Simulation summary

Formula, Space group, System, Functional, Result
Ga2Al2SbAs3, Cm, +0.75% biaxial strain in the (010) plane, MACE-MPA-0 (machine-learned potential), strain energy 1.062 meV per atom; mean biaxial stress (tension positive) 0.906 GPa
Ag₃Co, "P-6m2, no. 187", (0001) plane strained biaxially by -1%, EAM (force field), strain energy 2.294 meV per atom; mean biaxial stress (tension positive) -2.421 GPa
Al₄P₂AsSb, "Pmm2, no. 25", "-3% (010) biaxial strain, out-of-plane dimension fixed", PET-OMat-S (machine-learned potential), strain energy 22.93 meV per atom; mean biaxial stress (tension positive) -5.492 GPa
rutile titanium(IV) oxide, "P4₂/mnm, no. 136", "+1% (001) biaxial strain, out-of-plane dimension fixed", DFT (PBEsol), strain energy 2.847 meV per atom; mean biaxial stress (tension positive) 4.450 GPa
stannite copper cadmium tin selenide, "I-42m, no. 121", (001) plane strained biaxially by +0.5%, DFT-LDA, strain energy 0.247 meV per atom; mean biaxial stress (tension positive) 0.338 GPa
B1 sodium fluoride, -, (001) plane strained biaxially by -2%, DFT (PBE), strain energy 3.745 meV per atom; mean biaxial stress (tension positive) -2.357 GPa
WTeSe, -, "two-dimensional structure, both in-plane lattice constants changed by +1.5%", PET-OMat-S (machine-learned potential), strain energy 5.594 meV per atom; mean normal membrane stress (tension positive) 1.710 N/m
SnMg₂GeO₆, "R3, no. 146", applied [0001]–[11-20] shear of +2.25%, DFT (PBE), strain energy 1.146 meV per atom; shear stress τ 1.500 GPa
KLaTi2O6, Amm2, +1.12% shear strain between [100] and [001], DFT (PBE), strain energy 0.399 meV per atom; shear stress τ 0.950 GPa
15R-zinc(II) sulfide, -, -3.6% [11-20] uniaxial strain, Stillinger-Weber (force field), strain energy 7.675 meV per atom; uniaxial normal stress (compression negative) -4.170 GPa
zirconium monosulfide (ZrS), "P4/nmm, no. 129", (001) plane strained biaxially by -1.5%, SevenNet-l3i5 (machine-learned potential), strain energy 6.743 meV per atom; mean biaxial stress (tension positive) -4.217 GPa
lanthanum dititanate (La₂Ti₂O₇), "Cmc2₁, no. 36", (001) plane strained biaxially by -2.25%, PET-OMat-S (machine-learned potential), strain energy 8.865 meV per atom; mean biaxial stress (tension positive) -4.847 GPa